{"formula": "O3-NaScO2", "case": "sheared by +6.75% between the [0001] and [1-100] axes", "xc": "DFT-PBEsol", "absorption edge at α = 10 μm⁻¹ [eV]": 4.707, "589 nm reflectivity [%]": 12.36, "n at 589 nm": 2.085, "imaginary refractive index (589 nm)": 0.000, "n at 193 nm": 2.335, "imaginary refractive index (193 nm)": 0.905}